First-principles data

## zinc cluster (n = 4) on a bare InP(110) substrate, most stable structure located, not reacted with the substrate
rev-vdW-DF2 results
remark: the same calculation in r2SCAN+rVV10 missed its lab check; may include a change of the surface itself; the intact adatom is only metastable; the flat form isn't level
detachment energy of one atom to an isolated adatom: -0.18 eV

## zinc cluster (n = 5) on a bare GaAs(110) substrate, most stable structure located, not reacted with the substrate
DFT (PBEsol) results
remark: the same calculation in r2SCAN+rVV10 missed its lab check; may include a change of the surface itself; the flat form isn't level
detachment energy of one atom to an isolated adatom: 0.12 eV

## 5-atom cobalt cluster supported on β-Si$_3$N$_4$(10$\bar{1}$0) bearing 4.5 NH$_2$ and 4.5 NH per square nanometre, most stable structure located, not reacted with the substrate
rev-vdW-DF2 results
remark: the same calculation in r2SCAN+rVV10 missed its lab check; may include a change of the surface itself; an atom lies within the surface; rests on an intact structure that is metastable against reacting with the surface
detachment energy of one atom to an isolated adatom: 2.59 eV

## Re_6/ML-MoTe$_2$ (ML = monolayer), most stable structure located, not reacted with the substrate
r²SCAN+rVV10 results
remark: this method missed its lab check; an atom lies within the surface; includes the cost of raising sunken adatoms to the surface; rests on an intact structure that is metastable against reacting with the surface; the program warned about an electronic state
detachment energy of one atom to an isolated adatom: 2.21 eV

## a 5-atom Co cluster on α-cristobalite SiO2(101) with 4.9 single silanols per nm², lowest form found, unreacted with the surface
rev-vdW-DF2 results
remark: the same calculation in r2SCAN+rVV10 missed its lab check; may include a change of the surface itself; rests on an intact structure that is metastable against reacting with the surface
detachment energy of one atom to an isolated adatom: 2.63 eV

## Al_n (n = 6) on bare rutile-phase TiO$_2$(110), most stable structure located, not reacted with the substrate
r²SCAN+rVV10 results
remark: this method missed its lab check; an atom lies within the surface; a much lower form counts as reacted only by a slightly stretched bond; includes the cost of raising sunken adatoms to the surface; includes a change of depth between the clusters; the intact adatom is only metastable; rests on an intact structure that is metastable against reacting with the surface; depends on the slab's thickness
detachment energy of one atom to an isolated adatom: -4.84 eV

## Cu5 cluster adsorbed on Si(111) with 1 ML H (H to top Si atom ratio of 1:1), most stable structure located, not reacted with the substrate
DFT (PBEsol) results
remark: the same calculation in r2SCAN+rVV10 missed its lab check; an atom lies within the surface; includes the cost of raising sunken adatoms to the surface; includes a change of depth between the clusters; a larger cell may hold a lower, longer shape; rests on an intact structure that is metastable against reacting with the surface
detachment energy of one atom to an isolated adatom: 0.24 eV